Simulation summary

Task: estimate the DFT-PBE result for a 2D form of Mo2ReS3Se3 (-2% biaxial strain in its plane).
Answer: average DOS within approximately ±0.2 eV of the Fermi level 0.525 states/eV per atom, strain energy per atom 8.720 meV/atom and mean normal membrane stress (tension positive) -2.075 N/m

Q: What does DFT-PBEsol give for Ru2CoNiPt4 [R-3m, rhombohedral] (on the lattice of Ru2CoNiAl4)?
A: The average nearest-neighbor distance is 2.463 Å and the mean first-shell distance at the Pt site is 2.646 Å.

Task: estimate the DFT (r2SCAN) result for Ta2CuAl [Pmmm, orthorhombic].
Answer: calculated VBM–CBM gap 0.0 eV

Task: estimate the DFT-PBE result for orthorhombic tridymite (SiO2) [C222_1, orthorhombic] (+2% biaxial strain in the (001) plane, other dimensions held).
Answer: strain energy per atom 2.565 meV/atom and average in-plane stress (σxx + σyy)/2 (tensile > 0) 1.279 GPa